Calculated properties

Within HSE12s+SOC, ordered W0.5Mo0.5GeSi(110) (No. 123) (4.6 Å slab) is found to have a N(E) within ~0.2 eV of EF of 0.661 states/eV per atom.
Ir2Co(001) (No. 139) (10.9 Å slab) was studied in HSE06, where its N(E) within ~0.2 eV of EF equals 0.639 states/eV per atom, its DOS spin polarization near EF equals -14.02 % and its maximum spin magnetic moment on a single atom equals 2.326 Bohr magnetons.